Computed values

## indium gallium oxide (amorphous, 1 In per 2 Ga), O atom (bonded to 2 In and 2 Ga; 3.52 Å from the defect) at an O vacancy holding two H (charge +2; as one H on metal and a hydroxyl; the missing O was bonded to 3 Ga; nearest metals Ga at 2.0 Å, Ga at 2.1 Å, Ga at 2.3 Å, Ga at 2.8 Å and Ga at 3.1 Å)
DFT (r2SCAN) results
remark: such values missed their lab check; a learned potential made the glass
¹⁷O quadrupole coupling C_Q (eQV_zz/h): 4.45 MHz
EFG tensor asymmetry: 0.72

## Ga$_2$O$_3$ in the amorphous state, O atom (bonded to 3 Ga; 3.73 Å from the defect) at interstitial H (charge -1; as a hydroxyl; nearest metals Ga at 2.5 Å, Ga at 2.5 Å, Ga at 2.7 Å, Ga at 2.9 Å and Ga at 3.1 Å)
HSE06 on r2SCAN geometries results
remark: such values missed their lab check; a learned potential made the glass; metals trap two of the electrons; the sign means little, as η is near 1
¹⁷O quadrupole coupling C_Q (eQV_zz/h): 4.83 MHz

## gallium zinc oxide (amorphous, 1 Ga per 5 Zn), O atom (bonded to 1 Ga and 2 Zn; 3.24 Å from the defect) at an O vacancy holding one H (charge -1; as H on metal; the missing O was bonded to 4 Zn; nearest metals Zn at 1.6 Å, Zn at 1.7 Å, Zn at 1.7 Å, Zn at 2.2 Å and Zn at 3.5 Å)
DFT (r2SCAN) results
remark: such values missed their lab check; a learned potential made the glass; metals trap two of the electrons, and in HSE06 such forms are almost never as stable as charge +1
¹⁷O quadrupole coupling C_Q (eQV_zz/h): 4.75 MHz
EFG tensor asymmetry: 0.66

## gallium zinc oxide (amorphous, 1 Ga per 1 Zn), O atom (bonded to 2 Ga and 1 Zn; to 2 Ga and 2 Zn without the defect; 3.46 Å from the defect) at interstitial H (charge +1; as a hydroxyl; nearest metals Ga at 2.4 Å, Zn at 2.4 Å, Ga at 2.7 Å, Ga at 2.7 Å and Zn at 2.9 Å)
DFT (r2SCAN) results
remark: such values missed their lab check; a learned potential made the glass; includes a lasting rearrangement of the glass
¹⁷O quadrupole coupling C_Q (eQV_zz/h): 5.06 MHz
EFG tensor asymmetry: 0.86

## indium gallium oxide (amorphous, 2 In per 1 Ga), O atom (bonded to 3 In; 3.65 Å from the defect) at an O vacancy (charge 0; the missing O was bonded to 2 In and 1 Ga; nearest metals In at 1.7 Å, Ga at 1.9 Å, In at 2.4 Å, In at 3.4 Å and In at 3.4 Å)
DFT (r2SCAN) results
remark: such values missed their lab check; a learned potential made the glass; it may ionize in a larger cell
¹⁷O quadrupole coupling C_Q (eQV_zz/h): 5.35 MHz
EFG tensor asymmetry: 0.61

## amorphous InGaZnO_x (In/Ga/Zn molar ratio 1/3/6), O atom (bonded to 1 Ga and 3 Zn at 1.83 to 2.41 Å), defect-free, melt-quenched sample 6
r2SCAN with semicore states results
remark: such values missed their lab check; a learned potential made the glass
¹⁷O quadrupole coupling C_Q (eQV_zz/h): 2.88 MHz

## indium zinc oxide (amorphous, 5 In per 1 Zn), O atom (bonded to 3 In; 3.72 Å from the defect) at interstitial H (charge +1; as a hydroxyl; nearest metals In at 2.4 Å, In at 2.6 Å, Zn at 2.8 Å, In at 2.8 Å and In at 2.8 Å)
LAK on r2SCAN geometries results
remark: such values missed their lab check; a learned potential made the glass
¹⁷O quadrupole coupling C_Q (eQV_zz/h): 4.55 MHz

## amorphous InGaZnO_x (In/Ga/Zn molar ratio 3/1/1), O atom (bonded to 3 In and 1 Zn; 2.79 Å from the defect) at an O vacancy with one H 2.9 Å away (charge -1; as H on metal; the missing O was bonded to 2 In, 1 Ga and 1 Zn; the metals nearest to the vacant site are In at 1.4 Å, Ga at 1.7 Å, In at 2.5 Å, Zn at 2.5 Å and In at 3.6 Å)
LAK on r2SCAN geometries results
remark: such values missed their lab check; a learned potential made the glass; metals trap two of the electrons, and in HSE06 such forms are almost never as stable as charge +1
¹⁷O quadrupole coupling C_Q (eQV_zz/h): 2.64 MHz

## amorphous In-Ga-Zn oxide (In:Ga:Zn = 1:4:1), O atom (bonded to 2 Ga and 1 Zn; 3.63 Å from the defect) at interstitial H (charge +1; as a hydroxyl; nearest metals Ga at 2.5 Å, Ga at 2.6 Å, Ga at 2.6 Å, Ga at 3.1 Å and Ga at 3.2 Å)
LAK on r2SCAN geometries results
remark: such values missed their lab check; a learned potential made the glass
¹⁷O quadrupole coupling C_Q (eQV_zz/h): 5.13 MHz

## amorphous InGaZnO_x (In/Ga/Zn molar ratio 4/1/1), O atom (bonded to 4 In; 2.90 Å from the defect) at an O vacancy with one H 2.9 Å away (charge -1; as H on metal; the missing O was bonded to 3 In and 1 Zn; the metals nearest to the vacant site are In at 1.9 Å, In at 2.1 Å, Zn at 2.2 Å, In at 2.2 Å and In at 3.6 Å)
LAK on r2SCAN geometries results
remark: such values missed their lab check; a learned potential made the glass; it may ionize in a larger cell; metals trap two of the electrons, and in HSE06 such forms are almost never as stable as charge +1
¹⁷O quadrupole coupling C_Q (eQV_zz/h): 0.99 MHz

## gallium zinc oxide (amorphous, 2 Ga per 1 Zn), O atom (bonded to 2 Ga and 1 Zn; 3.11 Å from the defect) at interstitial H (charge -1; as a hydroxyl; nearest metals Ga at 2.4 Å, Ga at 2.5 Å, Ga at 2.6 Å, Ga at 2.8 Å and Zn at 3.0 Å)
LAK on r2SCAN geometries results
remark: such values missed their lab check; a learned potential made the glass; metals trap two of the electrons; includes a lasting rearrangement of the glass
¹⁷O quadrupole coupling C_Q (eQV_zz/h): 4.89 MHz

## amorphous InGaZnO_x (In/Ga/Zn molar ratio 2/3/1), O atom (bonded to 1 In and 3 Ga; 3.67 Å from the defect) at interstitial H (charge -1; as a hydroxyl; nearest metals Ga at 2.3 Å, In at 2.7 Å, In at 2.8 Å, In at 3.1 Å and Ga at 3.2 Å)
LAK on r2SCAN geometries results
remark: such values missed their lab check; a learned potential made the glass; it may ionize in a larger cell; metals trap two of the electrons, and in HSE06 such forms are almost never as stable as charge +1
¹⁷O quadrupole coupling C_Q (eQV_zz/h): 3.16 MHz

## indium zinc oxide (amorphous, 2 In per 1 Zn), O atom (bonded to 2 In and 2 Zn; to 1 In and 3 Zn without the defect; 2.98 Å from the defect) at interstitial H (charge -1; as H on metal; nearest metals Zn at 1.6 Å, Zn at 1.7 Å, In at 2.9 Å, In at 3.3 Å and Zn at 3.6 Å)
HSE06 on r2SCAN geometries results
remark: such values missed their lab check; a learned potential made the glass; usually not the lowest form at this charge; includes a lasting rearrangement of the glass; the sign means little, as η is near 1
¹⁷O quadrupole coupling C_Q (eQV_zz/h): -2.08 MHz

## InGaZnO$_4$ quenched into the amorphous state at 270 K ps⁻¹, O atom (bonded to 2 Ga; to 2 Ga and 1 Zn without the defect; 2.06 Å from the defect) at interstitial H (charge -1; as a hydroxyl; nearest metals Zn at 2.3 Å, Zn at 2.4 Å, In at 3.0 Å, Ga at 3.0 Å and In at 3.0 Å)
LAK on r2SCAN geometries results
remark: such values missed their lab check; a learned potential made the glass; metals trap two of the electrons, and in HSE06 such forms are almost never as stable as charge +1
¹⁷O quadrupole coupling C_Q (eQV_zz/h): -5.15 MHz

## indium gallium oxide (amorphous, 1 In per 1 Ga), O atom (bonded to 1 In and 2 Ga; 3.19 Å from the defect) at an O vacancy (charge 0; the missing O was bonded to 3 In and 1 Ga; nearest metals In at 1.7 Å, In at 2.0 Å, In at 2.4 Å, Ga at 2.4 Å and Ga at 3.4 Å)
HSE06 on r2SCAN geometries results
remark: such values missed their lab check; a learned potential made the glass
¹⁷O quadrupole coupling C_Q (eQV_zz/h): 5.48 MHz

## indium gallium oxide (amorphous, 1 In per 5 Ga), O atom (bonded to 3 Ga; 2.44 Å from the defect) at an O vacancy with one H 4.1 Å away (charge +1; as H on metal; the missing O was bonded to 3 Ga; the metals nearest to the vacant site are Ga at 2.2 Å, Ga at 2.6 Å, Ga at 2.9 Å, Ga at 3.1 Å and Ga at 3.1 Å)
LAK on r2SCAN geometries results
remark: such values missed their lab check; a learned potential made the glass
¹⁷O quadrupole coupling C_Q (eQV_zz/h): 5.98 MHz

## amorphous InGaZnO_x (In/Ga/Zn molar ratio 1/1/2), O atom (bonded to 1 In, 1 Ga and 2 Zn; 3.35 Å from the defect) at an O vacancy (charge +2; the missing O was bonded to 1 Ga and 3 Zn; nearest metals Zn at 2.2 Å, Zn at 2.3 Å, Zn at 2.3 Å, Ga at 2.7 Å and Zn at 3.2 Å)
HSE06 on r2SCAN geometries results
remark: such values missed their lab check; a learned potential made the glass
¹⁷O quadrupole coupling C_Q (eQV_zz/h): 2.69 MHz

## amorphous InGaZnO_x (In/Ga/Zn molar ratio 1/2/1), O atom (bonded to 2 Ga and 1 Zn; 3.36 Å from the defect) at an O vacancy holding one H (charge -1; as H on metal; the missing O was bonded to 1 In, 1 Ga and 1 Zn; nearest metals Ga at 1.6 Å, Zn at 1.7 Å, In at 2.5 Å, Zn at 3.2 Å and Ga at 3.2 Å)
LAK on r2SCAN geometries results
remark: such values missed their lab check; a learned potential made the glass; metals trap two of the electrons, and in HSE06 such forms are almost never as stable as charge +1
¹⁷O quadrupole coupling C_Q (eQV_zz/h): 6.09 MHz

## amorphous InGaZnO_x (In/Ga/Zn molar ratio 1/3/2), O atom (bonded to 2 Ga and 2 Zn at 1.88 to 2.03 Å), defect-free, melt-quenched sample 6
r2SCAN with semicore states results
remark: such values missed their lab check; a learned potential made the glass; the sign means little, as η is near 1
¹⁷O quadrupole coupling C_Q (eQV_zz/h): 1.90 MHz

## amorphous InGaZnO_x (In/Ga/Zn molar ratio 3/2/1), O atom (neighbours Zn at 2.09 Å (which has 4 O), In at 2.13 Å (6 O), In at 2.15 Å (5 O), In at 2.23 Å (6 O); 3.03 Å from the defect) at interstitial H (charge -1; as H on metal; nearest metals Zn at 1.7 Å, In at 2.0 Å, Ga at 3.0 Å, In at 3.3 Å and Zn at 3.4 Å)
DFT (r2SCAN) results
remark: such values missed their lab check; a learned potential made the glass; usually not the lowest form at this charge; includes a lasting rearrangement of the glass
¹⁷O quadrupole coupling C_Q (eQV_zz/h): 1.59 MHz
EFG tensor asymmetry: 0.60

## indium gallium oxide (amorphous, 3 In per 1 Ga), O atom (bonded to 3 In; 3.61 Å from the defect) at an O vacancy (charge 0; the missing O was bonded to 3 In and 1 Ga; nearest metals In at 1.8 Å, In at 2.0 Å, Ga at 2.1 Å, In at 2.7 Å and Ga at 3.7 Å)
LAK on r2SCAN geometries results
remark: such values missed their lab check; a learned potential made the glass; it may ionize in a larger cell; the sign means little, as η is near 1
¹⁷O quadrupole coupling C_Q (eQV_zz/h): -2.59 MHz

## amorphous In-Zn oxide (In:Zn = 1:2), O atom (bonded to 2 In and 1 Zn; 3.94 Å from the defect) at an O vacancy (charge +2; the missing O was bonded to 2 In and 2 Zn; nearest metals Zn at 2.2 Å, In at 2.5 Å, In at 2.6 Å, Zn at 2.7 Å and Zn at 3.1 Å)
LAK on r2SCAN geometries results
remark: such values missed their lab check; a learned potential made the glass
¹⁷O quadrupole coupling C_Q (eQV_zz/h): 3.10 MHz

## amorphous In-Zn oxide (In:Zn = 1:5), O atom (bonded to 1 In and 3 Zn; 3.47 Å from the defect) at interstitial H (charge +1; as a hydroxyl; nearest metals Zn at 2.2 Å, Zn at 2.4 Å, Zn at 2.5 Å, Zn at 2.6 Å and Zn at 3.0 Å)
HSE06 on r2SCAN geometries results
remark: such values missed their lab check; a learned potential made the glass; includes a lasting rearrangement of the glass
¹⁷O quadrupole coupling C_Q (eQV_zz/h): 3.59 MHz

## amorphous Ga-Zn oxide (Ga:Zn = 5:1), O atom (bonded to 3 Ga; to 2 Ga without the defect; 2.51 Å from the defect) at an O vacancy (charge 0; the missing O was bonded to 3 Ga and 1 Zn; nearest metals Ga at 1.6 Å, Ga at 1.8 Å, Ga at 2.1 Å, Zn at 2.7 Å and Ga at 3.5 Å)
DFT (r2SCAN) results
remark: such values missed their lab check; a learned potential made the glass
¹⁷O quadrupole coupling C_Q (eQV_zz/h): -4.60 MHz
EFG tensor asymmetry: 0.87

## amorphous InGaZnO_x (In/Ga/Zn molar ratio 2/1/3), O atom (neighbours Ga at 1.90 Å (which has 4 O), Zn at 2.04 Å (4 O), Zn at 2.19 Å (4 O), In at 2.21 Å (5 O); 2.19 Å from the defect) at an O vacancy (charge 0; the missing O was bonded to 3 In and 1 Zn; nearest metals In at 2.2 Å, In at 2.3 Å, Zn at 2.4 Å, Zn at 3.2 Å and Zn at 3.2 Å)
LAK on r2SCAN geometries results
remark: such values missed their lab check; a learned potential made the glass; it may ionize in a larger cell; includes a lasting rearrangement of the glass
¹⁷O quadrupole coupling C_Q (eQV_zz/h): -2.31 MHz
EFG tensor asymmetry: 0.73